Computed values

[r²SCAN-D4//ωB97X-D3(BJ)] gas-phase dissociative ionization e⁻ + GaMe(NMe2) → GaMe + NMe2⁺ + 2 e⁻ (remark: not checked against measurements; a ground state's spin is unsure; the ion is taken intact, though it has a lower isomer): E_th (thermochemical, 0 K) = 10.20 eV
[ωB97M-V//ωB97X-D3(BJ)] the gas-phase ion-pair formation e⁻ + Hf(NHMe)(OMe)3 → Hf(NHMe)(OMe)2⁺ + OCH3⁻ + e⁻ (remark: not checked against measurements): E_th (thermochemical, 0 K) = 9.38 eV
[r²SCAN-D4//ωB97X-D3(BJ)] gas-phase dissociative ionization e⁻ + CuH(hfac) → CuH + hfac⁺ (rearranged) + 2 e⁻, hfac: hexafluoroacetylacetonato (remark: not checked against measurements): E_th (thermochemical, 0 K) = 13.19 eV
[B2GP-PLYP-D3(BJ)//ωB97X-D3(BJ)] gas-phase ion-pair formation e⁻ + Ti(NH2)3(NMe2) → Ti(NH2)3⁺ + NMe2⁻ + e⁻ (remark: not checked against measurements): E_th (thermochemical, 0 K) = 9.18 eV
[CCSD(T)//ωB97X-D3(BJ)] gas-phase ion-pair formation e⁻ + Zn(OSiMe3) → Zn⁺ + OSiMe3⁻ + e⁻ (remark: not checked against measurements): E_th (thermochemical, 0 K) = 8.55 eV
[r²SCAN-D4//ωB97X-D3(BJ)] gas-phase dissociative electron attachment e⁻ + Ga(iPr)3 → Ga(iPr)2⁻ + iPr (remark: not checked against measurements): E_th (thermochemical, 0 K) = 1.42 eV
[PBE0-D3(BJ)//ωB97X-D3(BJ)] the gas-phase dissociative ionization e⁻ + SiH(OH) → SiH + OH⁺ + 2 e⁻ (remark: not checked against measurements): E_th (thermochemical, 0 K) = 17.91 eV
[ωB97M-V//ωB97X-D3(BJ)] ion-pair process e⁻ + RhH(CO) → [RhH]⁻ + [CO]⁺ + e⁻ (gas phase) (remark: not checked against measurements): E_th (thermochemical, 0 K) = 15.23 eV
[ωB97M-V//ωB97X-D3(BJ)] gas-phase DEA channel CF3CO + e⁻ → CF3⁻ + CO, parent molecule: trifluoroacetyl radical (remark: not checked against measurements): E_th (thermochemical, 0 K) = -1.56 eV
[r²SCAN-D4//ωB97X-D3(BJ)] gas-phase ion-pair formation e⁻ + ZrCp(NH2)3 → Zr(NH2)3⁺ + Cp⁻ + e⁻ (remark: not checked against measurements): E_th (thermochemical, 0 K) = 7.94 eV
[PBE0-D3(BJ)//ωB97X-D3(BJ)] gas-phase dissociative electron attachment e⁻ + Mo(NtBu)2(NMe2)2 → Mo(NtBu)(NMe2)2 + NtBu⁻ (remark: not checked against measurements; a ground state's spin is unsure): E_th (thermochemical, 0 K) = 4.68 eV
[r²SCAN-D4//ωB97X-D3(BJ)] the gas-phase dissociative ionization e⁻ + BEtCl2 → BCl2⁺ + C2H5 + 2 e⁻ (remark: not checked against measurements): E_th (thermochemical, 0 K) = 11.48 eV
[ωB97M-V//ωB97X-D3(BJ)] gas-phase dissociative ionization e⁻ + InPhCl2 → InCl2⁺ + Ph + 2 e⁻ (remark: not checked against measurements): E_th (thermochemical, 0 K) = 11.23 eV
[ωB97M-V//ωB97X-D3(BJ)] gas-phase ion-pair formation e⁻ + NiF(acac) → NiF⁺ + acac⁻ + e⁻, acac: acetylacetonato (remark: not checked against measurements): E_th (thermochemical, 0 K) = 10.70 eV
[ωB97M-V//ωB97X-D3(BJ)] the gas-phase dissociative electron attachment e⁻ + TaClBr2 → TaClBr⁻ + Br (remark: not checked against measurements; a ground state's spin is unsure): E_th (thermochemical, 0 K) = 2.31 eV
[r²SCAN-D4//ωB97X-D3(BJ)] the gas-phase ion-pair formation e⁻ + TeCl3 → TeCl2⁺ + Cl⁻ + e⁻ (remark: not checked against measurements): E_th (thermochemical, 0 K) = 6.99 eV